amorphous indium-gallium oxide (2:1 In:Ga), In atom (bonded to 5 O at 2.05 to 2.60 Å), defect-free, quenched sample 2; LAK on r²SCAN geometries (remark: such values missed their lab check, which had only other elements; a learned potential made the glass); ¹¹⁵In C_Q: 183 MHz
non-crystalline In–Ga–Zn oxide with [In]:[Ga]:[Zn] = 10:1:1, In atom (bonded to 5 O and 1 H; to 5 O without the defect; 1.98 Å from the defect) at interstitial H (charge -1; as H on metal; nearest metals In at 1.8 Å, In at 2.0 Å, Ga at 3.2 Å, In at 3.3 Å and Zn at 3.5 Å); LAK on r²SCAN geometries (remark: such values missed their lab check, which had only other elements; a learned potential made the glass; usually not the lowest form at this charge); ¹¹⁵In C_Q: -154 MHz
non-crystalline In–Ga–Zn oxide with [In]:[Ga]:[Zn] = 2:1:1, In atom (bonded to 6 O; 3.22 Å from the defect) at interstitial H (charge +1; as a hydroxyl; nearest metals In at 2.7 Å, In at 2.7 Å, In at 2.8 Å, In at 3.2 Å and Ga at 3.4 Å); HSE06 on r²SCAN geometries (remark: such values missed their lab check, which had only other elements; a learned potential made the glass; the sign means little, as η is near 1); ¹¹⁵In C_Q: -315 MHz
a-InGaZnO4 at a low density of 5.53 g/cm³, In atom (bonded to 5 O at 2.09 to 2.42 Å), defect-free, quenched sample 2; r2SCAN meta-GGA (remark: such values missed their lab check, which had only other elements; a learned potential made the glass); ¹¹⁵In C_Q: -205 MHz; asymmetry parameter η of the electric field gradient tensor: 0.43
amorphous indium-zinc oxide (5:1 In:Zn), In atom (bonded to 6 O; 2.65 Å from the defect) at interstitial H (charge +1; as a hydroxyl; nearest metals In at 2.6 Å, In at 2.7 Å, In at 2.7 Å, In at 2.8 Å and In at 3.0 Å); LAK on r²SCAN geometries (remark: such values missed their lab check, which had only other elements; a learned potential made the glass); ¹¹⁵In C_Q: -86 MHz
non-crystalline In–Ga–Zn oxide with [In]:[Ga]:[Zn] = 3:1:2, In atom (bonded to 6 O at 2.14 to 2.45 Å), defect-free, quenched sample 2; r²SCAN with semicore states (remark: such values missed their lab check, which had only other elements; a learned potential made the glass); ¹¹⁵In C_Q: 236 MHz
amorphous indium-gallium oxide (3:1 In:Ga), In atom (bonded to 6 O at 2.10 to 2.41 Å) (the higher in coupling of 2 such), defect-free, quenched sample 4; HSE06 on r²SCAN geometries (remark: such values missed their lab check, which had only other elements; a learned potential made the glass); ¹¹⁵In C_Q: 167 MHz
In2O3 in the amorphous phase, In atom (bonded to 5 O at 2.08 to 2.24 Å), defect-free, quenched sample 2; r2SCAN meta-GGA (remark: such values missed their lab check, which had only other elements; a learned potential made the glass); ¹¹⁵In C_Q: 367 MHz; asymmetry parameter η of the electric field gradient tensor: 0.28
non-crystalline In–Ga–Zn oxide with [In]:[Ga]:[Zn] = 4:1:1, In atom (bonded to 6 O at 2.12 to 2.33 Å), defect-free, quenched sample 3; r2SCAN meta-GGA (remark: such values missed their lab check, which had only other elements; a learned potential made the glass); ¹¹⁵In C_Q: 118 MHz; asymmetry parameter η of the electric field gradient tensor: 0.64
amorphous In-Zn oxide (In:Zn = 1:1), In atom (bonded to 5 O and 1 H; to 5 O without the defect; 1.93 Å from the defect) at interstitial H (charge -1; as H on metal; nearest metals Zn at 1.8 Å, In at 1.9 Å, Zn at 2.0 Å, Zn at 3.0 Å and In at 3.1 Å); HSE06 on r²SCAN geometries (remark: such values missed their lab check, which had only other elements; a learned potential made the glass; it may ionize in a larger cell; usually not the lowest form at this charge); ¹¹⁵In C_Q: -133 MHz
non-crystalline In–Ga–Zn oxide with [In]:[Ga]:[Zn] = 4:2:3, In atom (bonded to 5 O at 2.06 to 2.61 Å), defect-free, quenched sample 2; r2SCAN meta-GGA (remark: such values missed their lab check, which had only other elements; a learned potential made the glass; the sign means little, as η is near 1); ¹¹⁵In C_Q: -138 MHz; asymmetry parameter η of the electric field gradient tensor: 0.94
non-crystalline In–Ga–Zn oxide with [In]:[Ga]:[Zn] = 1:3:6, In atom (bonded to 6 O at 2.07 to 2.30 Å), defect-free, quenched sample 2; r²SCAN with semicore states (remark: such values missed their lab check, which had only other elements; a learned potential made the glass); ¹¹⁵In C_Q: 273 MHz
non-crystalline In–Ga–Zn oxide with [In]:[Ga]:[Zn] = 3:2:1, In atom (neighbours O at 2.14, 2.15, 2.22 and 2.27 Å; H at 1.77 Å; nearest metal Ga at 2.98 Å; 1.77 Å from the defect) at an O vacancy holding one H (charge +1; as H on metal; the missing O was bonded to 2 In and 1 Zn; nearest metals In at 1.9 Å, Zn at 2.3 Å, In at 2.6 Å, Ga at 2.9 Å and Ga at 3.3 Å); HSE06 on r²SCAN geometries (remark: such values missed their lab check, which had only other elements; a learned potential made the glass; includes a lasting rearrangement of the glass); ¹¹⁵In C_Q: -298 MHz; asymmetry parameter η of the electric field gradient tensor: 0.26
amorphous In-Ga-Zn oxide (In:Ga:Zn = 3:1:1), In atom (bonded to 6 O at 2.16 to 2.32 Å), defect-free, quenched sample 2; HSE06 on r²SCAN geometries (remark: such values missed their lab check, which had only other elements; a learned potential made the glass; the sign means little, as η is near 1); ¹¹⁵In C_Q: -156 MHz
non-crystalline In–Ga–Zn oxide with [In]:[Ga]:[Zn] = 1:2:1, In atom (bonded to 5 O; 3.03 Å from the defect) at interstitial H (charge -1; as H on metal; nearest metals Zn at 1.7 Å, Ga at 1.9 Å, Zn at 2.6 Å, Ga at 2.9 Å and In at 3.0 Å); HSE06 on r²SCAN geometries (remark: such values missed their lab check, which had only other elements; a learned potential made the glass; usually not the lowest form at this charge; includes a lasting rearrangement of the glass); ¹¹⁵In C_Q: -293 MHz
amorphous indium-gallium oxide (1:1 In:Ga), In atom (bonded to 6 O; 3.42 Å from the defect) at an O vacancy holding one H (charge +1; as H on metal; the missing O was bonded to 3 In; nearest metals In at 2.0 Å, In at 2.1 Å, In at 2.5 Å, Ga at 3.2 Å and In at 3.5 Å); LAK on r²SCAN geometries (remark: such values missed their lab check, which had only other elements; a learned potential made the glass); ¹¹⁵In C_Q: -429 MHz
non-crystalline In–Ga–Zn oxide with [In]:[Ga]:[Zn] = 5:1:3, In atom (bonded to 6 O; 3.05 Å from the defect) at interstitial H (charge +1; as a hydroxyl; nearest metals Zn at 2.4 Å, In at 2.5 Å, In at 2.8 Å, In at 3.0 Å and In at 3.1 Å); LAK on r²SCAN geometries (remark: such values missed their lab check, which had only other elements; a learned potential made the glass); ¹¹⁵In C_Q: -127 MHz
amorphous indium-gallium oxide (1:2 In:Ga), In atom (bonded to 5 O at 2.04 to 2.19 Å), defect-free, quenched sample 2; HSE06 on r²SCAN geometries (remark: such values missed their lab check, which had only other elements; a learned potential made the glass); ¹¹⁵In C_Q: 340 MHz
non-crystalline In–Ga–Zn oxide with [In]:[Ga]:[Zn] = 2:2:1, In atom (bonded to 6 O; 3.49 Å from the defect) at interstitial H (charge -1; as H on metal; nearest metals Ga at 1.6 Å, In at 1.9 Å, Ga at 2.7 Å, Zn at 3.1 Å and Ga at 3.2 Å); LAK on r²SCAN geometries (remark: such values missed their lab check, which had only other elements; a learned potential made the glass; usually not the lowest form at this charge); ¹¹⁵In C_Q: -188 MHz
amorphous indium-zinc oxide (1:5 In:Zn), In atom (with a share of the trapped electrons; neighbours O at 2.10, 2.14, 2.17 and 2.18 Å; nearest metal Zn at 2.79 Å; 4.47 Å from the defect) at interstitial H (charge -1; as a hydroxyl; nearest metals Zn at 2.3 Å, Zn at 2.3 Å, In at 2.5 Å, Zn at 2.6 Å and Zn at 2.6 Å); LAK on r²SCAN geometries (remark: such values missed their lab check, which had only other elements; a learned potential made the glass; it may ionize in a larger cell; metals trap two of the electrons, and in HSE06 such forms are almost never as stable as charge +1; includes a lasting rearrangement of the glass; the sign means little, as η is near 1); ¹¹⁵In C_Q: 122 MHz; asymmetry parameter η of the electric field gradient tensor: 0.91